DFT results

According to HSE06 on r2SCAN geometries, a Zn atom (bonded to 4 O; 2.80 Å from the defect) at an O vacancy holding one H (charge +1; as H on metal; the missing O was bonded to 1 In and 3 Zn; nearest metals Zn at 1.9 Å, Zn at 2.0 Å, In at 2.0 Å, Zn at 2.8 Å and Zn at 3.3 Å) in amorphous InGaZnO4 (remark: such values missed their lab check; a learned potential made the glass; includes a lasting rearrangement of the glass) has a QCC C_Q for Zn-67 of -17.2 MHz.